Sr2IrPdIn4 (No. 38) by DFT-r2SCAN -> avg. Bader charge (Sr) 1.36 e, avg. Bader charge (Ir) -1.52 e, avg. Bader charge (Pd) -1.11 e, avg. Bader charge (In) -0.02 e